When substitutional Ir on the Si site (Ir_Si) in quartz (SiO₂) in P3₂21 (charge 0, spin 3/2, about C1 symmetry, nucleus: Ir with 4 O at 1.84 to 1.86 Å, part of the defect and with the most spin) is calculated with PBEsol on HSE06 geometries (remark: transition-metal guests' couplings missed their lab check; the orbital term is left out, and may be large; the isotropic part lacks core polarization), the axial ¹⁹³Ir hyperfine coupling b (A∥ = a + 2b) is -2.02 MHz.